compound  symmetry  case  theory  remark  specific surface energy [J/m²]
Ru2NiCuAl4  I4mm  (100) surface, 4.0 Å film  HSE12s  doubtful: it includes the strain energy of another functional's geometry  2.14